{"compound": "α-cristobalite SiO2(101) with 4.9 single silanols per nm²", "system": "surface O atom (bonded to H and Si, and to Ti of the adsorbate; 0.1 Å above the adsorbate-free surface's top heavy atom; one of 2 alike) beside intact adsorbed TiF4, coverage 0.61 per nm²", "method": "r2SCAN on r2SCAN+rVV10 geometries", "Q_Bader of O (ground state) [e]": -1.45, "Bader charge on core-ionised O, counting the hole's positive charge [e]": -0.87, "initial-state O 1s CLS range over like atoms (max − min) [eV]": 0.20}